We ran transition-state theory on rev-vdW-DF2//r2SCAN+rVV10 on the reaction O-H* + Zr(NEt2)4 → O-Zr(NEt2)3* + HNEt2 (first ligand exchange) on hydroxylated monoclinic ZrO2(-111), with 4.5 bridging OH per nm² (1.33 nm² cell) (remark: r2SCAN+rVV10 missed its lab check on barriers; a barrierless path may exist) and found that its log10(k/s⁻¹) from the adsorbed state at 100 °C is 11.5, its log10(k/s⁻¹) from the adsorbed state at 200 °C is 11.7, its log10(k/s⁻¹) from the adsorbed state at 300 °C is 11.9 and its log10(k/s⁻¹) from the adsorbed state at 400 °C is 12.0.